First-principles data

When the (010) facet of CSi2N4 (space group #11) (5.5 Å thick layer) is calculated with r²SCAN, the electron affinity (EA) is 3.35 eV.
When the (10-10) facet of wurtzite aluminium arsenide (space group #186) (3.5 Å thick layer) is calculated with HSE06@PBE, the electron affinity (EA) is 2.85 eV. When AlAs (zincblende, F-43m) is measured, the electron affinity is 3.5 eV (298 K).
We ran PBE+rVV10L on a sheet of 2H-WTe2 (space group P63/mmc) (4 layers) and found that its electron affinity (EA) is 3.78 eV.
When the (010) surface of GaB2N2As (space group Cm) (9.1 Å film) is calculated with PBE+D3(BJ) (remark: doubtful: the cells may differ in a second way, such as a distortion that only some of them made, so their differences needn't come from the stated change), the electron affinity (EA) is 3.82 eV.
When the (0001) facet of hafnium monocarbide (space group #194) (7.0 Å thick layer) is calculated with WC, the electron affinity (EA) is 3.34 eV.
When the (001) facet of tin(II) fluoride (space group #92) (8.5 Å thick layer) is calculated with PBE, the electron affinity (EA) is 1.98 eV.
We ran HSE06 on an ultrathin sheet of ordered In0.5Ga0.5Se (space group #160) (3 ML) (remark: doubtful) and found that its electron affinity (EA) is 4.51 eV.
We ran PBEsol on the (001) facet of argutite (germanium oxide) (7.2 Å thick layer) and found that its electron affinity (EA) is 6.47 eV.
When an ultrathin sheet of Pb3SnO4 (space group #25) (2 ML) is calculated with r²SCAN (remark: doubtful), the electron affinity (EA) is 3.18 eV.
We ran PBE on an ultrathin sheet of W3S5Se (space group #8) (1-layer) (remark: doubtful) and found that its electron affinity (EA) is 3.65 eV.
When the (100) surface of Pb2SSe (space group P4/nmm) (4.3 Å film) is calculated with r²SCAN, the electron affinity (EA) is 3.07 eV.
When the neutral v_Se defect in a sheet of ordered GaSe0.5S0.5 (36-atom host supercell) is calculated with PBE (remark: doubtful), the electron affinity (EA) is 4.82 eV.
When the (100) facet of BaAl2Te4 (space group #97) (8.5 Å thick layer) is calculated with rev-vdW-DF2, the electron affinity (EA) is 3.51 eV.
When an ultrathin sheet of GeSb2Se2Te2 (space group #160) (1-layer) is calculated with rev-vdW-DF2 (remark: doubtful), the electron affinity (EA) is 4.69 eV.
When an ultrathin sheet of ordered InSe0.5S0.5 (space group #8) (2 ML) is calculated with HSE06@PBE, the electron affinity (EA) is 4.40 eV.
When the (101) facet of LiCuS (space group #131) (6.4 Å thick layer) is calculated with PBEsol, the electron affinity (EA) is 2.66 eV.
We ran WC on the (110) facet of boron nitride (space group #216) (12.7 Å thick layer) and found that its electron affinity (EA) is 4.14 eV. In experiments on BN (cubic, F-43m), the electron affinity is -0.3 eV.
We ran PBEsol on the (0001) facet of corundum-type gallia (13.4 Å thick layer) and found that its electron affinity (EA) is 4.13 eV. As measured, Ga2O3 (C2/m) has an electron affinity of 4 eV (approximate).
We ran r2SCAN+rVV10 on an ultrathin sheet of antimony(III) selenide (space group #62) (1-layer) and found that its electron affinity (EA) is 4.32 eV. Measurements on Sb2Se3 (Pnma) find an electron affinity of 4.15 eV.
We ran LDA on the (0001) facet of NaMo3S3 (space group #176) (4.4 Å thick layer) and found that its electron affinity (EA) is 4.38 eV.
When the (0001) facet of aluminium sulphide (space group #167) (5.4 Å thick layer) is calculated with optB86b-vdW, the electron affinity (EA) is 4.04 eV.
When the (11-20) facet of ordered Ga0.5Al0.5Sb (space group #160) (8.8 Å thick layer) is calculated with RPBE, the electron affinity (EA) is 3.86 eV.
We ran PBEsol on a sheet of MoSTe (remark: doubtful) and found that its electron affinity (EA) is 4.90 eV.
When the (100) surface of SnGeO4 (space group P-421m) (9.2 Å film) is calculated with LDA, the electron affinity (EA) is 6.54 eV.
When the (100) surface of LiSbF2Br2 (space group Pmn21) (5.9 Å film) is calculated with LDA, the electron affinity (EA) is 4.06 eV.
When an ultrathin sheet of thallous fluoride-I (space group #129) (1-layer) is calculated with PBE, the electron affinity (EA) is 1.87 eV.
When an ultrathin sheet of BiInSe2Te (space group #160) (1-layer) is calculated with HSE06@PBE (remark: doubtful), the electron affinity (EA) is 4.62 eV.
When an ultrathin sheet of ordered Sb2Se1.5Te1.5 (space group #6) (1-layer) is calculated with PBE+D3(BJ) (remark: doubtful), the electron affinity (EA) is 4.64 eV.
We ran HSE06 on the (11-20) facet of Ga3PAsSb (space group #156) (6.1 Å thick layer) and found that its electron affinity (EA) is 4.61 eV.
When a (110) slab of zinc(II) oxide (~10 Å thick, outermost Zn replaced by Ni) is calculated with PBE, the electron affinity (EA) is 5.00 eV.
We ran PBEsol on the (110) facet of PbSnTe2 (space group #123) (12.7 Å thick layer) and found that its electron affinity (EA) is 3.69 eV.
When the (10-10) facet of wurtzite gallium(III) antimonide (7.5 Å thick layer) is calculated with LDA, the electron affinity (EA) is 4.22 eV. Experiment gives GaSb (F-43m) an electron affinity of 4.1 eV.